{"compound": "(112) CaMgSnS4 surface", "space_group": "P4122", "method": "r2SCAN+rVV10", "surface energy [J/m2]": 0.7}